Computed values

At the LAK on r²SCAN geometries level, an O atom (bonded to 1 In, 1 Ga and 1 Zn at 1.84 to 2.22 Å) in amorphous InGaZnO4 (cooled at 3 K/ps) (defect-free, quenched sample 3) (remark: such values missed their lab check; a learned potential made the glass) shows a quadrupole coupling C_Q of ¹⁷O of -2.71 MHz.